With ωB97X-D3(BJ), we obtain for gaseous TiPh(OMe)3⁻ (doublet, anion of: trimethoxo(phenyl)titanium) a widest angle at titanium between two Ti–O bonds of 122 degrees.